## gaseous MoCl(CO)3⁺, triplet, cation of: tricarbonylchloromolybdenum
ωB97X-D3(BJ) results
lowest Hirshfeld spin population on one carbonyl ligand: 0.11
highest Hirshfeld spin population on one carbonyl ligand: 0.20

## gaseous W(C6H6)(CO)3⁺, doublet, cation of: (benzene)tricarbonyltungsten
ωB97X-D3(BJ) results
lowest Hirshfeld spin population on one carbonyl ligand: 0.05
highest Hirshfeld spin population on one carbonyl ligand: 0.11

## gaseous MoCl(CO)3, name: tricarbonylchloromolybdenum
ωB97X-D3(BJ) results
lowest Hirshfeld spin population on one carbonyl ligand: 0.01
highest Hirshfeld spin population on one carbonyl ligand: 0.14

## gaseous IrI(CO)2⁺, doublet, cation of: dicarbonyliodoiridium
ωB97X-D3(BJ) results
lowest Hirshfeld spin population on one carbonyl ligand: 0.00
highest Hirshfeld spin population on one carbonyl ligand: 0.04

## gaseous MoBr2(CO)3⁺, doublet, cation of: dibromotricarbonylmolybdenum
ωB97X-D3(BJ) results
lowest Hirshfeld spin population on one carbonyl ligand: -0.01
highest Hirshfeld spin population on one carbonyl ligand: 0.03

## gaseous Mo(C4H6)(CO)2⁻, doublet, anion of: (butadiene)dicarbonylmolybdenum
ωB97X-D3(BJ) results
lowest Hirshfeld spin population on one carbonyl ligand: 0.00
highest Hirshfeld spin population on one carbonyl ligand: 0.38

## gaseous Mo(cod)(CO)4⁺, doublet, cation of: tetracarbonyl(1,5-cyclooctadiene)molybdenum
ωB97X-D3(BJ) results
lowest Hirshfeld spin population on one carbonyl ligand: 0.00
highest Hirshfeld spin population on one carbonyl ligand: 0.12

## gaseous RuBr(CO)3, name: bromotricarbonylruthenium
ωB97X-D3(BJ) results
lowest Hirshfeld spin population on one carbonyl ligand: 0.00
highest Hirshfeld spin population on one carbonyl ligand: 0.01

## gaseous FeI(CO)4, name: tetracarbonyliodoiron
ωB97X-D3(BJ) results
lowest Hirshfeld spin population on one carbonyl ligand: 0.00
highest Hirshfeld spin population on one carbonyl ligand: 0.02

## gaseous Ru(chd)(CO)2⁻, doublet, anion of: dicarbonyl(1,3-cyclohexadiene)ruthenium
ωB97X-D3(BJ) results
lowest Hirshfeld spin population on one carbonyl ligand: 0.14
highest Hirshfeld spin population on one carbonyl ligand: 0.15

## gaseous FeH(CO)2, name: dicarbonylhydridoiron
ωB97X-D3(BJ) results
remark: a ground state's spin is unsure
lowest Hirshfeld spin population on one carbonyl ligand: -0.02
highest Hirshfeld spin population on one carbonyl ligand: 0.00

## gaseous IrCl(CO)2⁻, doublet, anion of: dicarbonylchloroiridium
ωB97X-D3(BJ) results
lowest Hirshfeld spin population on one carbonyl ligand: 0.17
highest Hirshfeld spin population on one carbonyl ligand: 0.19